First-principles data

## silicon (Si) [Fd-3m, no. 227], substitutional Ni on the Si site at the 90° Shockley partial dislocation, Burgers vector 1/6⟨112⟩, line along ⟨110⟩, glide plane (111), core structure: glide set, with the single-period reconstruction, one defect per 15.4 Å of line
DFT (r2SCAN) results
remark: not checked against measurements
core-site defect level (0/-1) above bulk Ev: 0.48 eV
bulk defect level (+1/0) above Ev: 0.09 eV
bulk defect level (0/-1) above Ev: 0.42 eV

## SiC [P63mc], interstitial Si at the threading edge (a-type) dislocation, 4H polytype, Burgers vector 1/3⟨11-20⟩, line along [0001], glide plane (1-100), lowest core structure found, one defect per 10.1 Å of line
DFT (r2SCAN) results
remark: not checked against measurements
core-site defect level (+1/0) above bulk Ev: 1.03 eV
bulk defect level (+3/+2) above Ev: 0.54 eV
bulk defect level (+2/0) above Ev: 1.80 eV

## aluminum arsenide (AlAs) [F-43m, no. 216], Zn_i at the 30° Al-core Shockley partial, Burgers vector 1/6⟨112⟩, line along ⟨110⟩, glide plane (111), core structure: glide set, with its core atoms paired along the line, one defect per 16.1 Å of line
DFT (r2SCAN) results
remark: not checked against measurements; includes the potential of a charged line, which depends on the cell
core-site defect level (+2/+1) above bulk Ev: 1.07 eV
core-site defect level (+1/0) above bulk Ev: 1.23 eV